We ran ωB97M-V/SMD//B3LYP-D4 on Si–O bond cleavage in Si(OSiH3)3-OH (a cluster model of SiO2) by F⁻ in aqueous solution (3 added explicit waters, c(etchant) = 1 mol/L, along the associative path) (remark: this method missed its lab check) and found that its electronic energy of the post-reaction complex with respect to the separated reactants is 16.0 kJ mol⁻¹. We ran r²SCAN on HSE06 geometries on a complex of La replacing Zr and F replacing O in HfZrO4 (HZO) in Pc, monoclinic (polar orthorhombic phase, Hf and Zr in alternate (001) planes, charge +1, spin 1/2, on the O site with 2 Hf and 1 Zr at a mean 2.11 Å, about C1 symmetry, nucleus: Hf with 7 O at 2.01 to 2.33 Å, 2.09 Å from the atom with the most spin) (remark: a lower, rearranged state exists; the isotropic part lacks core polarization) and found that its ¹⁷⁷Hf Fermi contact hyperfine interaction is -20.6 MHz and its dipolar ¹⁷⁷Hf hyperfine coupling constant T (A∥ = a_iso + 2T) is -0.90 MHz. When a lone Pt adatom on stepped Pd(111) at the B step (triangular microfacet) is calculated with transition-state theory on r²SCAN+rVV10 with PBEsol's prefactor (remark: this method missed its lab check on barriers; the adatom is metastable, as it's lower once it enters or rearranges the surface; the slab's magnetism may be an artefact), the hopping rate per path along the step edge, at its foot, at 25 °C is 17 s⁻¹, the hopping rate per path along the step edge, at its foot, at 100 °C is 2800 s⁻¹, the hopping rate per path along the step edge, at its foot, at 250 °C is 960000 s⁻¹ and the hopping rate per path along the step edge, at its foot, at 400 °C is 2.4e+07 s⁻¹. When a Si dangling bond (backed by two Si and one Ge, a model of the Pb1 centre) near the interface of SiO2 layer on Si0.5Ge0.5(001) strained to match silicon in-plane (1.0 Å into the Si0.5Ge0.5 from interface 1, total charge 0, reaction: Si• + NH3 → Si-NH2 + H) is calculated with LC-ωPBE (remark: one path at one site in one model; the bonds that change differ from those named; the released atom ends up bonded, not free; not checked against measurements), the IS energy referenced to the separated reactants, neutral dangling bond and gas-phase NH3 is 0.08 eV and the energy of the transition state with respect to the neutral dangling bond plus free NH3 is 1.96 eV. When Mn diffusing interstitially in hexagonal MoP (molybdenum phosphide) in P-6m2, hexagonal is calculated with RPBE on r²SCAN geometries, the m_Mn at the TS is 1.74 μ_B. When interstitial H in 2H-MoS2 in P63/mmc (net spin 1 μB at charge 0 and 0 μB at charge -1) is calculated with DD-r²SCAN, the generalized coordinate change ΔQ, charge states 0/-1 is 1.18 amu^½ Å and the max. atomic displacement, 0/-1 is 0.21 Å. We ran DFT-r2SCAN on an O atom (bonded to 3 In; 3.25 Å from the defect) at an O vacancy with one H 3.7 Å away (charge -1; as H on metal; the missing O was bonded to 4 In; the metals nearest to the vacant site are Ga at 1.7 Å, In at 1.7 Å, In at 1.8 Å, In at 3.2 Å and Zn at 3.6 Å) in amorphous InGaZnO_x (In/Ga/Zn molar ratio 4/1/1) (remark: such values missed their lab check; a learned potential made the glass; it may ionize in a larger cell; metals trap two of the electrons, and in HSE06 such forms are almost never as stable as charge +1) and found that its electric quadrupole coupling constant C_Q of the O-17 nucleus is 5.06 MHz and its ηQ is 0.59. When a lone Pt adatom on stepped Al(111) at the B step (triangular microfacet) is calculated with transition-state theory on r²SCAN+rVV10 (remark: this method missed its lab check on barriers; the adatom is metastable, as it's lower once it enters or rearranges the surface; the prefactor is assumed, and may be tenfold off), the hopping rate per path along the step edge, at its foot, at 25 °C is 500 s⁻¹, the hopping rate per path along the step edge, at its foot, at 100 °C is 44000 s⁻¹, the hopping rate per path along the step edge, at its foot, at 250 °C is 7e+06 s⁻¹ and the hopping rate per path along the step edge, at its foot, at 400 °C is 1.2e+08 s⁻¹. When the aqueous cleavage of the Ge-N bond of GeF3-NHGe(OH)3 (a cluster model of the oxidised surface of a nitride of Ge) by water (3 further explicit waters, in pure water, associative path) is calculated with LC-ωPBE-D3(BJ)/SMD//B3LYP-D4 (remark: this method missed its lab check; no saddle was found, so a constrained structure stands in for it), the Gibbs free energy change at 25 °C from the separated reactants to transition state 1 (Ge-O bond-forming step) is 18.0 kJ mol⁻¹. When Ge on Si's site next to interstitial Cu in diamond cubic Si in Fd-3m (charge 0, spin 1/2, about C2v symmetry, nucleus: Cu with 9 Si at 2.42 to 2.76 Å and 1 Ge at 2.79 Å, part of the defect and with the most spin) is calculated with r²SCAN on HSE06 geometries (remark: transition-metal guests' couplings missed their lab check; probably depends on the cell's size), the A_iso(⁶³Cu) is 1472 MHz and the ⁶³Cu anisotropic hyperfine constant b (A∥ = a + 2b) is -0.48 MHz. We ran LAK on r²SCAN geometries on an O atom (bonded to 1 In and 3 Zn; 3.06 Å from the defect) at interstitial H (charge -1; as a hydroxyl; nearest metals Zn at 2.2 Å, In at 2.4 Å, In at 2.6 Å, Zn at 2.7 Å and Zn at 2.8 Å) in amorphous In-Ga-Zn oxide (In:Ga:Zn = 2:1:3) (remark: such values missed their lab check; a learned potential made the glass; it may ionize in a larger cell; metals trap two of the electrons, and in HSE06 such forms are almost never as stable as charge +1) and found that its electric quadrupole coupling constant C_Q of the O-17 nucleus is -3.25 MHz. We ran BEEF-vdW + harmonic transition-state theory on rescaled rev-vdW-DF2 geometries and vibrations on outward diffusion of O at the Si/Ti-terminated TiSi(210) surface (axes b < c < a, the most weakly bound atom of an adsorbed layer of 10.3 O atoms/nm² (10 per cell), with the others left on the surface, from its most stable site up to 2.15 Å deep to that on the surface) (remark: not checked against measurements) and found that its log₁₀ rate constant (s⁻¹) at 200 °C is 3.5, its log₁₀ rate constant (s⁻¹) at 300 °C is 5.2 and its log₁₀ rate constant (s⁻¹) at 400 °C is 6.4.